First-principles data

crystal	system	functional	mean N–Y distance (defect N to 3 Y neighbours) [Å]
cubic Y2O3	defect pair of an O monovacancy and a N atom occupying an O lattice site (VO–NO), charge state -1, C1 symmetry	HSE06 at r2SCAN's lattice	2.223